Simulation summary

Crystal; Symmetry; System; Functional; Remark; Result
RhCoAl2(1 1 0) slab; No. 225; 16.4 Å film; WC; -; electronic density of states near the Fermi level (within about 0.2 eV) 0.399 states/eV per atom
Ca3AgIn2(1 1 0) slab; No. 123; 5.2 Å film; rev-vdW-DF2; doubtful; electronic density of states near the Fermi level (within about 0.2 eV) 0.621 states/eV per atom
Zr3Cr2N5(1 0 0) slab; No. 12; 13.1 Å film; DFT-PBEsol; -; "electronic density of states near the Fermi level (within about 0.2 eV) 0.344 states/eV per atom; spin polarization near EF -17.17 %; maximum site-projected spin moment 2.269 Bohr magnetons"
Ni2Si; P-62m; (10-10) surface, 5.5 Å film; DFT-PBEsol; -; electronic density of states near the Fermi level (within about 0.2 eV) 0.709 states/eV per atom
HfWN; P3m1; -; DFT-PBEsol; -; "electronic density of states near the Fermi level (within about 0.2 eV) 0.294 states/eV per atom; mean Fermi speed 6.525 10⁵ m/s; VRH shear modulus G 136.2 GPa; Young's modulus E in the Hill approximation 348.4 GPa; elastic constant C11 453.8 GPa; elastic constant C12 122.6 GPa"
YPd2Sn; No. 194; -; r2SCAN+SOC; -; electronic density of states near the Fermi level (within about 0.2 eV) 0.455 states/eV per atom
Ti6NO2; No. 162; -; hybrid DFT (HSE06); -; electronic density of states near the Fermi level (within about 0.2 eV) 0.471 states/eV per atom
HfZrCoAs; -; (100) film, about 10 Å thick (on the ordered crystal's own axes), with P for the outermost As; DFT (r2SCAN); -; "electronic density of states near the Fermi level (within about 0.2 eV) 0.521 states/eV per atom; spin polarization near EF 8.09 %; maximum site-projected spin moment 0.163 Bohr magnetons"
Sc3Ru2PdIn3; P-62m; (10-10) surface, 13.2 Å film; optB88-vdW; -; electronic density of states near the Fermi level (within about 0.2 eV) 0.797 states/eV per atom
Au4Ag3; Immm; -; hybrid DFT (HSE06); -; electronic density of states near the Fermi level (within about 0.2 eV) 0.232 states/eV per atom
Ni2CuIn2(10-10) slab; No. 164; 7.1 Å film; N12; doubtful; electronic density of states near the Fermi level (within about 0.2 eV) 0.529 states/eV per atom
BaCoAuP(1 0 0) slab; No. 129; 7.6 Å film; DFT (LDA); -; "electronic density of states near the Fermi level (within about 0.2 eV) 0.511 states/eV per atom; maximum site-projected spin moment 0.000 Bohr magnetons"
Mg3TiNi4(1 1 0) slab; No. 123; 10.5 Å film; DFT (r2SCAN); -; electronic density of states near the Fermi level (within about 0.2 eV) 0.653 states/eV per atom
Au2SiTe4; No. 121; -; hybrid DFT (HSE06); -; electronic density of states near the Fermi level (within about 0.2 eV) 0.550 states/eV per atom
Ti3Sb; I4/mcm; (100) surface, 10.4 Å film; DFT (LDA); -; electronic density of states near the Fermi level (within about 0.2 eV) 1.295 states/eV per atom
Zr3Au2In; No. 123; -; HSEsol; -; electronic density of states near the Fermi level (within about 0.2 eV) 0.734 states/eV per atom
CaAg2Sn(0 0 1) slab; No. 59; 10.6 Å film; DFT-PBEsol; -; electronic density of states near the Fermi level (within about 0.2 eV) 0.279 states/eV per atom
Nb2RhS6; No. 12; two-dimensional crystal, 1 layer; HSE06+D3(BJ); -; electronic density of states near the Fermi level (within about 0.2 eV) 0.157 states/eV per atom
TiW2(1 1 0) slab; No. 139; 11.1 Å film; rev-vdW-DF2; -; electronic density of states near the Fermi level (within about 0.2 eV) 0.938 states/eV per atom
Ta5NbMo6(0 0 1) slab; No. 71; 20.3 Å film; vdW-DF3-opt2; -; electronic density of states near the Fermi level (within about 0.2 eV) 0.747 states/eV per atom
Pd2Te; -; (001) surface slab, about 12 Å thick, with Pt for the outermost Pd; hybrid DFT (HSE06); -; electronic density of states near the Fermi level (within about 0.2 eV) 0.384 states/eV per atom
ZrW4Mo5(1 0 1) slab; No. 123; 6.2 Å film; rev-vdW-DF2; doubtful; electronic density of states near the Fermi level (within about 0.2 eV) 0.905 states/eV per atom
Sc3NiAu2(10-10) slab; No. 164; 8.0 Å film; mTASK; -; electronic density of states near the Fermi level (within about 0.2 eV) 0.559 states/eV per atom
HfPd2Sn; -; (110) surface slab, about 9 Å thick; DFT (LDA); -; electronic density of states near the Fermi level (within about 0.2 eV) 0.615 states/eV per atom